HISS run on 4H-SiC, As_Si-v_C associate, hexagonal Si site plus cubic (k) C site, M(q = 0) = 1 μ_B, M(q = -1) = 0 μ_B (remark: such barriers missed their lab check, and real ones can be far lower) finished: classical activation energy for electron capture at charge 0, from the CC diagram = 0.10 eV, Marcus barrier for electron capture in charge state 0 = 0.02 eV
DFT (r2SCAN) run on amorphous In-Ga-Zn oxide (In:Ga:Zn = 1:1:2), O atom (bonded to 2 Ga and 1 Zn; 3.65 Å from the defect) at interstitial H (charge -1; as a hydroxyl; nearest metals Zn at 2.3 Å, Zn at 2.3 Å, Ga at 2.5 Å, Ga at 2.8 Å and In at 3.0 Å) (remark: such values missed their lab check; a learned potential made the glass; metals trap two of the electrons, and in HSE06 such forms are almost never as stable as charge +1; the sign means little, as η is near 1) finished: NQCC C_Q for ¹⁷O = 5.28 MHz, electric field gradient asymmetry parameter = 0.90
scalar-relativistic ωB97M-V run on isolated neutral Hf–Ir atom pair, zero of energy at infinitely separated atoms, lowest electronic state obtained (remark: not checked against measurements) finished: interaction energy at a separation of 1 Å = 271.7 eV
hybrid DFT (HSE06) run on monoclinic HfO2, Ru_i center, net charge +3, spin state S = 1/2, defect symmetry ~Ci finished: total spin population on the Hf atoms = 0.00 electrons, total spin population on the O atoms = 0.20 electrons, total spin population on the Ru atoms = 0.80 electrons